Computed values

r2SCAN predicts that Ca2O6SbY (Pc) has a mean net atomic charge of Ca from Bader analysis of 1.59 e, a mean net atomic charge of Y from Bader analysis of 2.24 e, a mean net atomic charge of Sb from Bader analysis of 3.04 e and a mean net atomic charge of O from Bader analysis of -1.41 e.
r²SCAN+rVV10 predicts that the rubidium gadolinium magnesium telluride RbGdMgTe3 (Cmcm) has a Te 5s-band center vs. VBM (occupied states) of -10.03 eV, a per-atom electron population of the occupied Te(5p) states of 4.9 and a Te 5p-band center vs. VBM (occupied states) of -1.58 eV.
r2SCAN gives intermetallic LaMg8Ir4 (I4/mmm) a nearest-neighbour Mg–Ir distance of 2.71 Å and a nearest-neighbour La–Mg distance of 3.06 Å.
r2SCAN predicts that intermetallic Pd2Ag5Au2 (P-1) has a minimum Ag–Ag interatomic distance of 2.85 Å and a nearest-neighbour Pd–Au distance of 2.85 Å.
r2SCAN gives the magnesium cadmium chromium selenide MgCdCr4Se8 (F-43m) an E_hull of 0.0 meV atom⁻¹, a cohesive energy of 3.58 eV atom⁻¹ and a mass density of 5.20 g/cm³.
r2SCAN gives AsCr2Na2S6 (C2/m) a S 3p-band center vs. VBM (occupied states) of -2.95 eV.
r2SCAN gives the yttrium platinum fluoride YPtF7 (P21/c) a Bader volume averaged over Y sites of 11.8 Å3, a Bader volume averaged over Pt sites of 12.1 Å3 and a Bader volume averaged over F sites of 14.0 Å3.
HSE06 predicts that the calcium titanium antimonide CaTiSb2 (R-3m) has a calculated band gap including spin-orbit coupling of 0.00 eV.